Computed values

When the band of the twist of CH2 bonded to two C (the higher in wavenumber of 2 such; one mode per cell) at the reacting site after the step O-H* + Ir(MeCp)(chd) → O-Ir(chd)* + MeCpH (chd = 1,3-cyclohexadiene) on alpha-cristobalite SiO₂ (101) surface carrying 4.9 × 10¹⁴ single silanols/cm² (1.6 nm² cell) is calculated with PBEsol (remark: not checked against measurements; the product may have lower forms; rough, from few k-points), the IR intensity per cell summed over both in-plane directions is 4.3 km/mol.
When Cd replacing Ga adjacent to interstitial Ga in wurtzite GaN (space group P6₃mc, #186) (charge +1, spin 1/2, about Cs symmetry) is calculated with r²SCAN on HSE06 geometries (remark: this charge is never the stable one), the total spin-up minus spin-down population of the Cd atoms is 0.02 electrons, the total spin-up minus spin-down population of the Ga atoms is 0.41 electrons and the total spin-up minus spin-down population of the N atoms is 0.58 electrons.
We ran ωB97M-V/C-PCM//B3LYP-D4 on Si-N hydrolysis in Si(OSiH₃)₃-NHSiH₃ (SiON cluster model, aqueous, NH₃-assisted) (3 further explicit waters, etchant at 1 mol/L, associative path) (remark: this method missed its lab check; the change with temperature is unreliable; ωB97M-V's Si-N barriers are far below those from measured etch rates) and found that its base-10 logarithm of the per-bond Eyring rate in s⁻¹ at 80 °C and an etchant concentration of 1 mol L⁻¹ is 1.0.
We ran HSE06 on substitutional S adjacent to substitutional Sn in diamond-cubic Ge (space group Fd3̄m, #227) (net spin 1 μB at charge +1 and 0 μB at charge 0) (remark: it has rearranged away from the named sites; from an extrapolated curve; such values missed their lab check) and found that its ΔE_rel at q = +1, initial geometry q = 0 is 0.68 eV.
We ran r²SCAN-D4//rev-vdW-DF2 on gaseous SnC2H6S in the saturated vapor over solid Sn3(Me)6S3 (molecular crystal, space group P21/c, 8 formula units per primitive cell) (remark: the same calculation in rev-vdW-DF2 missed its lab check on differences between like compounds; melting and decomposition are ignored; this method overstates metal-organics' vapor pressures, on average over tenfold) and found that its mole fraction at T(P_vap = 1 Torr) is 3.4e-18.
We ran r²SCAN+rVV10 with HSE06 band edges on Y replacing Zn in MgZnSe₂ (space group P4̄m2, #115) (an ordered alloy, with the pure elements as reservoirs) (remark: not checked against measurements) and found that its E_form (E_F at midgap) is -2.22 eV and its equilibrium charge state for a mid-gap Fermi level is 1 e.
When an ordered monolayer of C6H6O (R-OH → RO* + H*, R = phenyl, H* on a surface anion) on bare ZnO(101̄0) in the wurtzite structure (2.39 molecules per nm², 2 per cell) is calculated with rev-vdW-DF2, the mean number of surface anchoring bonds is 2 per molecule, the average O–Zn bond length (molecule–surface) is 2.00 angstrom and the average C–Zn bond length (molecule–surface) is 2.23 angstrom.
We ran r²SCAN-D4//ωB97X-D3(BJ) on gaseous Co(CO)2(NO)(NH3) (name: amminedicarbonyl(nitrosyl)cobalt) (remark: not checked against measurements; an electronic state is unsure) and found that its negative-ion vertical detachment energy (ion made up of loosely held fragments) is 2.42 eV.
We ran LAK on r²SCAN geometries on an H atom (neighbours Zn at 1.67 Å (which has 3 O), Ga at 1.92 Å (4 O), Zn at 2.11 Å (4 O); nearest O at 2.25 and 2.41 Å) at interstitial H (charge -1; as H on metal; nearest metals Zn at 1.7 Å, Ga at 1.9 Å, Zn at 2.1 Å, Ga at 2.4 Å and Zn at 2.9 Å) in amorphous In-Ga-Zn oxide (In:Ga:Zn = 1:3:6) (remark: such values missed their lab check, which had only other elements; a learned potential made the glass; usually not the lowest form at this charge) and found that its NQCC C_Q for ²H is 0.060 MHz and its EFG asymmetry parameter η is 0.27.
When the reaction Cu(hfac)(cod)* → Cu(cyclo[CCH2CH2CHCHCH2CH2CH])(hfac)* + H* on Al/Cu-terminated θ-CuAl2(101) (cod: 1,5-cyclooctadiene, hfac: hexafluoroacetylacetonate) is calculated with RPBE//rev-vdW-DF2 (remark: this method puts whole depositions too far uphill), the reaction energy at infinite separation of the adsorbed species is 0.57 eV.
We ran r²SCAN+rVV10 on a ferroelectric o-phase (Pca21) Hf₀.₅Zr₀.₅O₂ (111) layer between two grounded Ru (0001) contacts (6 cation planes thick, ordered alloy, hcp Ru strained to fit the film, abrupt single-domain model, polarization counted from cubic fluorite, with Nb in place of the metal of the electrode's first plane at its top interface, polarized away from the top interface, planes counted from the interface that the polarization points away from) (remark: not checked against measurements) and found that its DOS(E_F) of cation plane 1 is 0.11 per eV per cation, its DOS(E_F) of cation plane 2 is 0.0061 per eV per cation, its DOS(E_F) of cation plane 3 is 0.00034 per eV per cation, its DOS(E_F) of cation plane 4 is 0.00037 per eV per cation, its DOS(E_F) of cation plane 5 is 0.0069 per eV per cation and its DOS(E_F) of cation plane 6 is 0.14 per eV per cation.
When the gas-phase dissociative electron attachment e⁻ + Ru(NH2)(hfac)(CO)2 → Ru(NH2)(CO)2⁻ + hfac (hfac: hexafluoroacetylacetonato) is calculated with B2GP-PLYP-D3(BJ)//ωB97X-D3(BJ) (remark: not checked against measurements), the thermochemical threshold at 0 K is 1.39 eV.
We ran rev-vdW-DF2 on the reaction AlH2(hfac)* → AlH(hfac)* + H* on Cu(111) (hfac: hexafluoroacetylacetonate) (remark: this method puts whole depositions too far uphill; a bond is so stretched that an adsorbate may be little more than its pieces) and found that its reaction energy at infinite separation of the adsorbed species is -0.27 eV.
When O vacancy with added N near the amorphous Al₂O₃/amorphous InGaZnO₄ interface (2.0 Å into the amorphous Al2O3 from interface 2) is calculated with HISS (remark: one site in one model; the same calculation in HSE06 missed its lab check), the +1/0 trap level above the valence band edge of amorphous InGaZnO₄ is 2.35 eV.
When vacancy-assisted Y migration in W₂C (space group P3̄1m, #162) (on W's site, paired with a vacancy of W) is calculated with PBEsol on r²SCAN geometries (remark: not checked against measurements; activation energies built on it missed their lab check), the migration barrier E_m (∥ [001]) is 3.40 eV, the upper-bound activation energy for migration in three dimensions is 3.47 eV and the E_saddle,max (solute hops) − E_min (solute–vacancy pair) is 1.76 eV.
We ran PBEsol on Ti substituting for Si at the coincidence interface of tetragonal MoSi2(110) with Si-terminated 3C-SiC(111) (one solute atom per 0.71 nm², matched at 4:9 surface cells, rotated by 0.1°, SiC strained by -2% and -2.3%) (remark: not checked against measurements; an idealized interface, with no sites tried inside the SiC) and found that its lowest segregation energy, referenced to a substitutional site in bulk MoSi₂ (negative values favour segregation) is -2.06 eV.